First-principles data

CsRbK2Au2P2 in Pm by PET-OMat-S (machine-learned potential) → shear modulus (Hill average) 5.77 GPa, Young's modulus (Hill average) 15.46 GPa, highest zone-centre vibration of the computed cell 287.8 cm⁻¹, energy of mixing from RbKAuP and CsKAuP in the P21/m structure 2.628 meV/atom, Poisson's ratio (Hill average) 0.339, longitudinal speed of sound in a polycrystal 2.215 km/s
SbAs3O4F4 in P1 by HSE06+D3(BJ) → shear modulus (Hill average) 8.99 GPa, Young's modulus (Hill average) 21.53 GPa, highest zone-centre vibration of the computed cell 819.2 cm⁻¹, Poisson's ratio (Hill average) 0.197
SrCa2In2As4 in #12 by PBEsol → shear modulus (Hill average) 22.31 GPa, Young's modulus (Hill average) 55.62 GPa, highest zone-centre vibration of the computed cell 222.5 cm⁻¹, energy of mixing from Sr3In2As4 and Ca3In2As4 in the C2/m structure 5.419 meV/atom, Poisson's ratio (Hill average) 0.246, longitudinal speed of sound in a polycrystal 3.818 km/s
lead antimonate (Pb2Sb2O7) in #12 by PBEsol → shear modulus (Hill average) 10.26 GPa, Young's modulus (Hill average) 29.55 GPa, Poisson's ratio (Hill average) 0.440, longitudinal speed of sound in a polycrystal 3.875 km/s, transverse speed of sound in a polycrystal 1.272 km/s
Y2NiZnSi2 in #25 by PET-OMat-S (machine-learned potential) → shear modulus (Hill average) 53.28 GPa, Young's modulus (Hill average) 133.9 GPa, Poisson's ratio (Hill average) 0.256, longitudinal speed of sound in a polycrystal 5.579 km/s, transverse speed of sound in a polycrystal 3.194 km/s, elastic Debye temperature 396.1 K
LuAuSTe in #166 by rVV10 → shear modulus (Hill average) 7.06 GPa, Young's modulus (Hill average) 20.14 GPa, elastic constant C11 74.80 GPa, elastic constant C12 63.14 GPa, elastic constant C13 25.57 GPa, elastic constant C33 52.98 GPa
MnCo4Ga3 in #166 by SevenNet-0 (machine-learned potential) → shear modulus (Hill average) 57.86 GPa, Young's modulus (Hill average) 157.2 GPa, elastic constant C11 304.9 GPa, elastic constant C12 150.8 GPa, elastic constant C13 113.1 GPa, elastic constant C33 304.3 GPa
GaAl3As4 in #8 by r2SCAN → shear modulus (Hill average) 44.32 GPa, Young's modulus (Hill average) 111.1 GPa, Poisson's ratio (Hill average) 0.253, Vickers hardness (empirical estimate) 6.693 GPa, longitudinal speed of sound in a polycrystal 5.729 km/s
RbNaAg2Se2 in #164 by PET-OMAD-S (machine-learned potential) → shear modulus (Hill average) 16.69 GPa, Young's modulus (Hill average) 42.80 GPa, elastic constant C11 85.29 GPa, elastic constant C12 38.23 GPa, elastic constant C13 18.84 GPa, elastic constant C33 28.29 GPa
Ba3MgCd2O6 in C2 by CAM-B3LYP → shear modulus (Hill average) 29.07 GPa, Young's modulus (Hill average) 77.69 GPa, highest zone-centre vibration of the computed cell 605.3 cm⁻¹, energy of mixing from BaMgO2 and BaCdO2 in the P3121 structure 3.978 meV/atom, Poisson's ratio (Hill average) 0.336, longitudinal speed of sound in a polycrystal 4.594 km/s
Nb3CN2 in #139 by PET-OMAD-S (machine-learned potential) → shear modulus (Hill average) 150.9 GPa, Young's modulus (Hill average) 385.5 GPa, elastic constant C11 486.4 GPa, elastic constant C12 295.3 GPa, elastic constant C13 108.3 GPa, elastic constant C33 605.1 GPa
Rb4Pd2Se3S in #8 by PBEsol → shear modulus (Hill average) 14.75 GPa, Young's modulus (Hill average) 38.18 GPa, highest zone-centre vibration of the computed cell 295.4 cm⁻¹, energy of mixing from Rb2PdS2 and Rb2PdSe2 in the Immm structure 3.674 meV/atom, Poisson's ratio (Hill average) 0.294, longitudinal speed of sound in a polycrystal 3.209 km/s